{"compound": "reaction Mo(C6H6)2* → Mo(cyclo[CCHCHCHCHCH])(C6H6)* + H* on Mo(110) precovered with 4.6 O per nm²", "system": "slab area 1.75 × 10⁻¹⁴ cm² per cell", "method": "harmonic transition-state theory on r2SCAN+rVV10//rev-vdW-DF2", "remark": "the same calculation in rev-vdW-DF2 missed its lab check on clean surfaces' barriers; any barrier to entering the layer is left out; may be too fast, as any rise to the separated fragments isn't counted", "base-10 logarithm of the reaction probability per incident gas molecule at 300 °C, if not blocked by the layer": 0.0}
{"compound": "the reaction CH3CH2OH* → CH2CH2OH* + H* on Ru(0001) precovered with 1.3 PhEt per nm²", "system": "1.59 nm² cell, PhEt: ethylbenzene", "method": "harmonic transition-state theory on optB88-vdW//rev-vdW-DF2", "remark": "the same calculation in rev-vdW-DF2 missed its lab check on clean surfaces' barriers; any barrier to entering the layer is left out", "base-10 logarithm of the reaction probability per incident gas molecule at 300 °C, if not blocked by the layer": -4.8}
{"compound": "dissociation step *RhCl(CO)2 → *RhCl(CO) + *CO on Cl/Rh(111) with 6.0 Cl atoms per nm² already on the surface", "system": "slab area 1.01 × 10⁻¹⁴ cm² per cell", "method": "harmonic transition-state theory on r2SCAN+rVV10//rev-vdW-DF2", "remark": "the same calculation in rev-vdW-DF2 missed its lab check on clean surfaces' barriers; any barrier to entering the layer is left out; the slab's lower magnetic state isn't used; may be too fast, as any rise to the separated fragments isn't counted", "base-10 logarithm of the reaction probability per incident gas molecule at 300 °C, if not blocked by the layer": 0.0}